At the optB88-vdW level, Mg2RuH6 (Fm-3m) shows an electron effective mass m* of 0.74 mₑ. According to DFT (r2SCAN), monoclinic Mg$_{3}$HfTi$_{2}$N$_{6}$ (C2/m, #12) (remark: doubtful) has an electron effective mass m* of 0.44 mₑ. At the rVV10 level, monoclinic CaPb$_{2}$Br$_{6}$ (C2/m, #12) shows an electron effective mass m* of 0.52 mₑ. According to DFT (r2SCAN), triclinic CuCd$_{2}$As$_{2}$O$_{8}$ (P$\bar{1}$, #2) (remark: doubtful) has an electron effective mass m* of 4.70 mₑ. At the DFT-PBEsol level, orthorhombic InAl$_{4}$As$_{4}$Sb (Imm2, #44) shows an electron effective mass m* of 0.11 mₑ. According to SCAN+rVV10, tetragonal CsKOsO$_{4}$ (I$\bar{4}$, #82) has an electron effective mass m* of 3.43 mₑ. According to DFT (LDA), monoclinic Na$_{5}$LiO$_{6}$ (Cm, #8) has an electron effective mass m* of 1.03 mₑ. According to DFT (r2SCAN), rhombohedral LaAsO$_{3}$ (R3m, #160) has an electron effective mass m* of 1.01 mₑ. At the DFT (r2SCAN) level, Rb2SF4Cl2 (I4/m) (remark: doubtful) shows an electron effective mass m* of 1.83 mₑ. At the SCAN+rVV10 level, rhombohedral NaLaTe$_{2}$ (R$\bar{3}$m, #166) shows an electron effective mass m* of 0.48 mₑ. At the DFT-PBEsol level, Ca2Y2AgAuTe6 (Amm2) shows an electron effective mass m* of 0.47 mₑ. According to DFT-PBEsol, In3GaAl2P6 (P3m1) has an electron effective mass m* of 0.13 mₑ. At the DFT (r2SCAN) level, trigonal BaNiZnBr$_{6}$ (P312, #149) (remark: doubtful) shows an electron effective mass m* of 3.75 mₑ. At the PBEsol+U level, monoclinic AuBiO$_{2}$ (C2/m, #12) shows an electron effective mass m* of 0.39 mₑ. At the AM05 level, rhombohedral Mg$_{4}$SnS$_{4}$Te (R3m, #160) shows an electron effective mass m* of 0.33 mₑ. At the r2SCAN+D3(BJ) level, BiAs2PS6 (Pm) shows an electron effective mass m* of 0.33 mₑ.